First-principles data

crystal	case	theory	remark	result
bare W(110) surface	reaction [C4H9S]* + W(CO)6 → [C4H9S]W(CO)5* + CO at a full inhibitor layer of butanethiol (bound by BuSH → C4H9S* + ½ H2; 6.1 per nm²), less one molecule per cell,, simulation cell cross-section 1.48 nm²	r2SCAN+rVV10	not checked against measurements; the reference layer relaxed to a lower form	overall energy change of reaction from isolated reactants to isolated products -0.24 eV
Si<sub>0.5</sub>Ge<sub>0.5</sub>(100)-2×1 surface with one hydrogen atom bonded to each end of every dimer	reaction Ge-H* + Hf(NEtMe)4 → Ge-Hf(NEtMe)3* + HNEtMe (Hf(NEtMe)4 = tetrakis(ethylmethylamido)hafnium), simulation cell cross-section 1.22 nm²	optB88-vdW//r2SCAN+rVV10	r2SCAN+rVV10 missed its lab check on barriers; crowded by its periodic images; one random arrangement of the alloy	surface reaction barrier starting from the adsorbed state 0.30 eV; energy of the transition state with respect to the separated reactants -0.79 eV
bare Ir(111) surface	reaction HfCp(NMe2)3 → C11H22HfN3* + H* (by C-H scission; HfCp(NMe2)3 = (cyclopentadienyl)tris(dimethylamido)hafnium), 1.02 nm² supercell, gas pressure 10 Pa	transition-state theory on r2SCAN+rVV10	this method missed its lab check on sticking probabilities; crowded by its periodic images	log10 of the backward rate constant (s⁻¹) at 250 °C 5.3; log10 of the reactive sticking probability at 250 °C 0.0
a-Si<sub>3</sub>N<sub>4</sub> slab terminated by NH<sub>2</sub> (4.3 nm⁻²) and NH (4.3 nm⁻²)	reaction N-H* + APTES → N-Si(OEt)2(C3H8N)* + EtOH (APTES = (3-aminopropyl)triethoxysilane), 1.16 nm² supercell, gas pressure 10 Pa	transition-state theory on ωB97M-V//r2SCAN+rVV10	r2SCAN+rVV10 missed its lab check on sticking probabilities; a higher saddle may lie on the way; an unconfirmed saddle; an upper limit; crowded by its periodic images; from a constrained structure, not a true saddle; its edge-sharing tetrahedra may be unusually reactive; one patch of a glass that a learned potential made; the slab has a lower form; with estimated vibrations	log10(net TOF / s⁻¹) at 150 °C, without competing reactions -6.6; log10(net TOF / s⁻¹) at 250 °C, without competing reactions -6.2; log10(net TOF / s⁻¹) at 350 °C, without competing reactions -5.9; log10(net TOF / s⁻¹) at 450 °C, without competing reactions -5.7
chlorinated (-111) face of monoclinic-phase HfO<sub>2</sub> with 2.3 singly coordinated and 6.9 bridging Cl ligands per nm²	reaction Cl* + aniline → NHPh* + HCl, 1.31 nm² supercell, gas pressure 10 Pa	transition-state theory on HSE06-D3(BJ)//r2SCAN+rVV10	r2SCAN+rVV10 missed its lab check on sticking probabilities; a lower path may exist; includes the strain of a crowded layer; the saddle may be that of another motion	E<sub>a</sub>(from adsorbed state, 250 °C) in the Arrhenius rate law 1.41 eV; base-10 logarithm of the unimolecular rate constant from the adsorbed state in s⁻¹ at 250 °C -2.3; log10 of the backward rate constant (s⁻¹) at 250 °C 8.3; log10 of the reactive sticking probability at 250 °C -13.3
bare Ru(0001)	reaction C5H7N2* + H2O → IMe + OH* at a full inhibitor layer of 1,3-dimethylimidazol-2-ylidene (bound by IMe → C5H7N2* + ½ H2; 3.8 per nm²), 1.57 nm² cell, gas at 10 Pa	transition-state theory on optB88-vdW//r2SCAN+rVV10	r2SCAN+rVV10 missed its lab check on layers' densities and losses; may be too slow, as its settled product isn't used; with estimated vibrations	base-10 logarithm of the unimolecular rate constant from the adsorbed state in s⁻¹ at 250 °C -1.2
CoSi<sub>2</sub>(111) terminating in a Si-Co-Si sandwich layer, without adsorbates	reaction C5H14NSi* → CH3* + C4H11NSi* at a full inhibitor layer of (dimethylamino)trimethylsilane (bound by SiMe3(NMe2) → SiC5H14N* + H*; 2.7 per nm²), simulation cell cross-section 1.10 nm²	optB88-vdW//r2SCAN+rVV10	r2SCAN+rVV10 missed its lab check on layers' densities and losses	activation energy E<sub>a</sub> 2.62 eV
bare TiN(100)	tetrakis(tert-butoxo)hafnium adsorbed, 1.78 nm² cell	optB88-vdW//r2SCAN+rVV10	not checked against measurements	E<sub>ads</sub> of the molecule (negative = bound) -3.46 eV
amorphous Al2O3 with 7.2 F per nm²	reaction Ru(tmm)(CO)3 → Ru(tmm)(CO)2* + CO (Ru(tmm)(CO)3 = tricarbonyl(trimethylenemethane)ruthenium) at a full inhibitor layer of (dimethylamino)trimethylsilane (bound by SiMe3(NMe2) → SiMe3(NMe2)*; 0.9 per nm²), 1.11 nm² cell	optB88-vdW//r2SCAN+rVV10	not checked against measurements; one patch of a glass that a learned potential made; the slab has a lower form	energy of the transition state with respect to the separated reactants 0.66 eV; surface reaction barrier starting from the adsorbed state 1.75 eV; change in transition-state energy due to the inhibitor (inhibited − uninhibited, most favorable site on each) 0.29 eV; final-state energy with products adsorbed, relative to reactants at infinite separation 0.57 eV; overall energy change of reaction from isolated reactants to isolated products 0.83 eV
bare Co(0001) surface	bis(ethylcyclopentadienyl)ruthenium adsorbed on a full inhibitor layer of trimethoxy(propyl)silane (bound by Si(nPr)(OMe)3 → SiC6H15O3* + ½ H2; 1.4 per nm²), simulation cell cross-section 1.47 nm²	transition-state theory on optB88-vdW//r2SCAN+rVV10	not checked against measurements; the inhibitors move aside, over an unknown barrier; with estimated vibrations	Arrhenius activation energy of molecular desorption at 250 °C 1.04 eV; log10 of the first-order rate constant for molecular desorption in s⁻¹ at 150 °C 5.8; log10 of the first-order rate constant for molecular desorption in s⁻¹ at 250 °C 8.2; log10 of the first-order rate constant for molecular desorption in s⁻¹ at 350 °C 9.8
a-MoO<sub>3</sub> with 4.1 OH/nm² (Mo native oxide model)	reaction Ru(tmm)(CO)3 → Ru(tmm)(CO)2* + CO (Ru(tmm)(CO)3 = tricarbonyl(trimethylenemethane)ruthenium) at a full inhibitor layer of (dimethylamino)trimethylsilane (bound by SiMe3(NMe2) + H* → SiC3H9* + C2H7N; 2.7 per nm²), less one molecule per cell,, 1.46 nm² supercell, gas pressure 10 Pa	transition-state theory on rev-vdW-DF2//r2SCAN+rVV10	not checked against measurements; a structure isn't fully relaxed; from a constrained structure, not a true saddle; one patch of a glass that a learned potential made; with estimated vibrations	base-10 logarithm of the unimolecular rate constant from the adsorbed state in s⁻¹ at 250 °C -4.0
amorphous SiO<sub>2</sub> with 4.1 OH/nm²	reaction C4H11O2Si* + H2O → C4H12O3Si + H* at a full inhibitor layer of butyltrihydroxysilane (bound by Si(nBu)(OH)3 + H* → SiC4H11O2* + H2O; 2.8 per nm²), simulation cell cross-section 1.45 nm²	HSE06-D3(BJ)//r2SCAN+rVV10	r2SCAN+rVV10 missed its lab check on layers' densities and losses; one patch of a glass that a learned potential made; the slab has a lower form	surface reaction barrier starting from the adsorbed state 1.71 eV; energy of the transition state with respect to the separated reactants 0.96 eV; final-state energy with products adsorbed, relative to reactants at infinite separation -0.06 eV; overall energy change of reaction from isolated reactants to isolated products 1.23 eV; energy of desorption of the volatile product 1.29 eV